Computed values

1. initially bare Ru(0001), after adsorbing 15.9 O per nm², reaction H2O(g) → O(surface) + H2(g), 0.76 nm² cell: RPBE//r2SCAN+rVV10 (remark: r2SCAN+rVV10 missed its lab check) ΔE_r averaged over coverage from 0 to this value 0.59 eV
2. free-standing Hf0.5Zr0.5O2 slab (parent phase: non-polar orthorhombic Pbcn, orientation: (100), cation layers: 6), indexed on a 4.9 × 5.7 × 5.2 Å cell, Hf and Zr in alternate planes, at -3% biaxial strain, bare: PBEsol on r2SCAN+rVV10 geometries (remark: not checked against measurements; the film left that phase as it relaxed, and what it became depends on the search) (E_slab − N·E_bulk)/(2A), with E_bulk at the same strain as the slab 1.277 J/m^2, ΔE vs. unstrained bulk m-phase (P21/c) 539.4 meV per cation, size of the vacuum-level shift from one face to the other 0.00 eV
3. gas-phase ion-pair formation e⁻ + SiH3(iBu) → SiH3⁻ + iBu⁺ (rearranged) + e⁻: B2GP-PLYP-D3(BJ)//ωB97X-D3(BJ) (remark: not checked against measurements) thermodynamic threshold (T = 0 K) 8.76 eV
4. dissociative attachment of a free electron to SnHBr2 (gas phase, products SnBr2⁻ and H): CCSD(T)//ωB97X-D3(BJ) (remark: not checked against measurements) thermodynamic threshold (T = 0 K) -0.66 eV
5. bare Mo(110), reaction tBuCOOH → C5H9O* + O* + H* (in which further bonds part too; tBuCOOH = pivalic acid), 1.12 nm² cell, gas at 10 Pa: transition-state theory on rev-vdW-DF2//r2SCAN+rVV10 (remark: this method missed its lab check on sticking probabilities; other bonds change too) log10 k_r (reverse reaction, k_r in s⁻¹) at 250 °C -14.3
6. dipolar dissociation (DD) channel e⁻ + SiFBrI2 → I⁻ + [SiFBrI]⁺ + e⁻ (gas phase): ωB97M-V//ωB97X-D3(BJ) (remark: not checked against measurements) thermodynamic threshold (T = 0 K) 7.76 eV
7. gas-phase reaction [AlH2(SH)]2 → 2 AlH2(SH): a collision-limit estimate on PBE0-D3(BJ) (remark: not checked against measurements) upper-bound log10 k(p→∞) at 200 °C, with k in s⁻¹ 0.6, upper-bound log10 k(p→∞) at 300 °C, with k in s⁻¹ 3.8, upper-bound log10 k(p→∞) at 400 °C, with k in s⁻¹ 6.0
8. amorphous SiO2 on amorphous InGaZnO4 (model 2), In atom (bonded to 5 O at 2.04 to 2.22 Å; 0.2 Å into the amorphous SiO2 from the interface) in a stack: r2SCAN ΔSCF on HSE06 geometries (remark: atoms' shifts narrowly missed their lab check; one small model of the interface; includes this model's interface dipole) In 3d XPS peak shift towards higher binding energy from the average position inside the amorphous InGaZnO4 1.04 eV
9. (Mg, Ta) co-doped layered hexagonal AlN with 25% Mg and 12.5% Ta on the cation sites, layers held flat, clamped to the wurtzite phase's (0001) plane at -2% biaxial strain, one quasi-random Al30Mg12Ta6N48 cell: HSE06 on r2SCAN+rVV10 geometries (remark: this method missed its lab check) calculated VBM–CBM gap (counting any defect levels) 1.6 eV
10. diamond cubic Si (Fd-3m, cubic), defect pair of a substitutional zinc dopant and a substitutional carbon dopant, charge 0, spin 1, about C3v symmetry, nucleus: Zn with 1 C at 2.08 Å and 3 Si at 2.55 to 2.56 Å, part of the defect, 2.55 Å from the atom with the most spin: HSE (remark: the isotropic part lacks core polarization) ⁶⁷Zn HFC tensor eigenvalue of least magnitude -18.5 MHz, ⁶⁷Zn HFC tensor eigenvalue of intermediate magnitude -18.5 MHz, zinc-67 hyperfine interaction along the principal axis of strongest coupling -30.6 MHz
11. tetragonal Ni3P (I-4, tetragonal): rev-vdW-DF2 d_min(Ni-Ni) 2.422 Å, shortest Ni-P interatomic distance 2.208 Å
12. SiO2 on Si0.75Ge0.25(001) strained to the silicon lattice, Si dangling bond (backed by two Si and one Ge, a centre of the Pb family) near the interface, 0.9 Å into the Si0.75Ge0.25 from interface 1, total charge 0, reaction: Si-Cl + H2O → Si-OH + HCl: HISS (remark: one path at one site in one model; not checked against measurements) forward barrier height 0.72 eV, barrier height for the reverse reaction 0.27 eV, energy difference between final and initial states, E_f − E_i 0.45 eV
13. amorphous HfO2 with 6.7 OH per nm², tricarbonyl(trimethylenemethane)ruthenium adsorbed on a full inhibitor layer of acetic acid (bound by AcOH + OH* → C2H3O2* + H2O; 6.7 per nm²), less one molecule per cell,, 1.19 nm² cell, gas at 10 Pa: transition-state theory on rev-vdW-DF2//r2SCAN+rVV10 (remark: not checked against measurements; one patch of a glass that a learned potential made; with estimated vibrations) log10 of the fractional coverage of physisorbed or chemisorbed intact molecules in equilibrium with the gas at 250 °C, not counting reactions -9.9
14. gaseous SeF2, name: selenium difluoride: r2SCAN-D4//ωB97X-D3(BJ) (remark: this method's mean absolute error is over its lab check's limit) adiabatic electron affinity 2.23 eV
15. brookite (O2Ti): rev-vdW-DF2 (remark: not checked against measurements) harmonic formation free energy at 200 °C relative to solid Ti and gaseous O2 at 1 bar -2.897 eV atom⁻¹, harmonic formation free energy at 300 °C relative to solid Ti and gaseous O2 at 1 bar -2.835 eV atom⁻¹, harmonic formation free energy at 400 °C relative to solid Ti and gaseous O2 at 1 bar -2.773 eV atom⁻¹
16. cubic Al3Sc (Pm-3m, cubic), unsupported (111) film with a thickness of 1.89 nm, made, 8 atomic layers, 300 K, current along [1-21]: RPBE on rescaled r2SCAN geometries (remark: not checked against measurements) ballistic Landauer conductance per width 9.18 G₀/nm, area-specific ballistic conductance G_bal/A 0.372 ×10¹⁵ S/m², bulk-normalized ballistic conductance per area 0.669, conductivity normalised by its bulk value at the same constant τ 0.385
17. gas-phase TS for protolytic formation of Al(CH3)2Cl from Al(CH3)3 and HCl with release of CH4, singlet path: ωB97X-D3(BJ) r(Al–C) for the bond being broken 2.04 Å, Mayer bond order of the breaking Al–C bond 0.83, r(H–Cl) for the bond being broken 1.40 Å, Mayer bond order of the breaking H–Cl bond 0.68, interatomic distance R(Al-Cl) of the incipient bond 2.51 Å, Mayer bond order of the forming Al-Cl bond 0.41
18. reduced-density amorphous InGaZnO4 (ρ = 5.53 g cm⁻³), H atom (neighbours Ga at 1.54 Å (which has 3 O); nearest O at 2.86 and 2.86 Å) at an O vacancy holding one H (charge -1; as H on metal; the missing O was bonded to 3 In and 1 Ga; nearest metals Ga at 1.9 Å, In at 2.6 Å, In at 2.7 Å, In at 3.1 Å and Ga at 3.2 Å): HSE06 on r2SCAN geometries (remark: such values missed their lab check, which had only other elements; a learned potential made the glass; metals trap two of the electrons, and in HSE06 such forms are almost never as stable as charge +1; includes a lasting rearrangement of the glass) ²H quadrupole coupling constant C_Q 0.078 MHz, η_Q 0.03
19. CCC adsorbed on Si-terminated ZrSi2(021) (axes c < a < b): optB88-vdW//rev-vdW-DF2 (remark: the same calculation in rev-vdW-DF2 missed its lab check) E_form using CH4 gas and H2 gas as references 4.54 eV
20. CH3 adsorbed on clean Ge(100)-(2×2), primitive cell, buckled dimers, coverage 0.78 per nm², intact: r2SCAN+rVV10 length of the shortest adsorbate-to-surface C-Ge bond 1.97 Å, largest change in d(C–H) from the free to the adsorbed molecule 0.013 Å
21. amorphous In-Ga-Zn oxide (In:Ga:Zn = 2:3:1), O atom (bonded to 1 In and 3 Ga; 2.61 Å from the defect) at an O vacancy holding one H (charge -1; as H on metal; the missing O was bonded to 1 In and 2 Ga; nearest metals Ga at 1.8 Å, Ga at 1.8 Å, In at 2.1 Å, Ga at 3.6 Å and Ga at 3.6 Å): r²SCAN (remark: such values missed their lab check; a learned potential made the glass; it may ionize in a larger cell; metals trap two of the electrons, and in HSE06 such forms are almost never as stable as charge +1) ¹⁷O QCC (C_Q) 1.75 MHz, η_Q 0.52
22. δ-Al3Ni2: optB88-vdW//rev-vdW-DF2 E_form -0.6 eV atom⁻¹ [measured: formation enthalpy = -282.4 kJ/mol (hexagonal, 298 K)]
23. amorphous In-Ga-Zn-O (In:Ga:Zn = 2:2:1), Zn atom (bonded to 4 O; 3.22 Å from the defect) at interstitial H (charge -1; as a hydroxyl; nearest metals Ga at 2.3 Å, In at 2.5 Å, In at 2.7 Å, In at 2.9 Å and Zn at 3.2 Å): LAK on r2SCAN geometries (remark: such values missed their lab check; a learned potential made the glass; metals trap two of the electrons, and in HSE06 such forms are almost never as stable as charge +1) C_Q (e²qQ/h) of ⁶⁷Zn 25.6 MHz
24. wurtzite ZnO containing 8.33 at.% calcium relative to total cations, (0001) film at +1% biaxial strain, one quasi-random Zn44Ca4O48 cell, single domain: GGA-PBEsol (remark: the same calculation in r2SCAN+rVV10 missed its lab check) effective piezoelectric coefficient d33,f of a clamped film along the film normal 9.46 pm/V
25. clean Si-Co-Si trilayer-terminated CoSi2(111), Cl atom (bonded to In, and to Si of the surface; one of 2 alike) of intact adsorbed InCl3, coverage 0.91 per nm²: PBEsol ΔSCF on r2SCAN+rVV10 geometries (remark: its lab check passed, but had no case like this; at best metastable, as a reacted form is lower) Cl 2p3/2 core-electron binding energy (CEBE) from E_F on a scale anchored to one measured line 198.64 eV
26. cubic Sc2O3 (Ia-3), Y on Sc's site, on the 24d site with 6 O neighbours at a mean 2.12 Å, with the pure elements as reservoirs: HSE (remark: a hybrid suits this metal reservoir poorly; not checked against measurements) defect formation energy at mid-gap 0.38 eV, stable charge state q at midgap E_F 0.00 e, formation energy E_f of the defect with charge 0 for a Fermi level at the top of the valence band 0.38 eV
27. antipolar o-Hf0.5Zr0.5O2 (Pbca) containing 12.5% La and 6.25% Ti on a cation basis plus compensating V_O on 3.12% of the O sublattice, stress-free, one quasi-random Hf13Zr13La4Ti2O62 cell: r2SCAN+rVV10 effective coordination number (ECN) of La 7.2, mean La bond length 2.436 Å, effective coordination number (ECN) of Hf 6.6, mean Hf bond length 2.127 Å, effective coordination number (ECN) of Zr 6.5, mean Zr bond length 2.139 Å
28. wurtzite GaN containing 50 at.% gadolinium relative to total cations, stress-free, one quasi-random Ga24Gd24N48 cell: HSE06 on r2SCAN+rVV10 geometries (remark: this method missed its lab check; 4f levels left out) calculated VBM–CBM gap (counting any defect levels) 2.8 eV
29. reaction of aqueous GeF(OH)3(H2O) with HF to form GeF2(OH)2(H2O)2: PBE0-D3(BJ)/SMD//B3LYP-D4 with 12 explicit outer waters (remark: not checked against measurements, and ωB97M-V/SMD's mean absolute error on binding constants is 1.8 log units) logarithm of the equilibrium constant (log_10 K) at 25 °C -0.2
30. Ti3Pd5 (P4/mmm), r2SCAN structure: HSE (remark: the lattice has imaginary phonons at 295 K in one or more functionals) ρ₀λ product along a (constant mean free path approximation) 11.3 ×10⁻¹⁶ Ω m², ρ₀λ product along c (constant mean free path approximation) 35.8 ×10⁻¹⁶ Ω m², resistivity × mean free path (constant MFP, based on direction-averaged conductivity) 14.6 ×10⁻¹⁶ Ω m²
31. hydrolysis in liquid water of the Si–C linkage of a Si(OSiH3)(OH)2-CH3 cluster representing a low-dielectric-constant organosilicate, 3 further explicit waters, in pure water, associative path: PBE0-D3(BJ)/SMD//B3LYP-D4 (remark: this method missed its lab check; the change with temperature is unreliable; a lower path may exist) log10 of the pseudo-first-order Eyring rate constant per bond in s⁻¹ at 80 °C in pure water -17.3, log10 of the pseudo-first-order Eyring rate constant per bond in s⁻¹ at 160 °C in pure water -13.4
32. α-cristobalite SiO2(101) with 4.9 single silanols per nm², ordered monolayer of the aminosilane C16H37NSi (O-H* + R-SiMe2(NMe2) → O-SiMe2R* + HNMe2, R = dodecyl), 2.45 molecules per nm², 2 per cell: r2SCAN+rVV10 on rev-vdW-DF2 geometries (remark: this kind of calculation missed its lab check; such changes were mostly too negative) coating-induced work function change Δφ from the vacuum level shift under flat-band conditions -0.62 eV